First-principles data

DFT-r2SCAN run on SrNiRhCu [R3m] finished: electrons per atom (filled shells, Ni 3d) = 8.9, band centre from the Fermi level (filled shells, Ni 3d) = -1.57 eV, electrons per atom (filled shells, Rh 4d) = 8.7, band centre from the Fermi level (filled shells, Rh 4d) = -2.36 eV, electrons per atom (filled shells, Cu 3d) = 9.8, band centre from the Fermi level (filled shells, Cu 3d) = -2.89 eV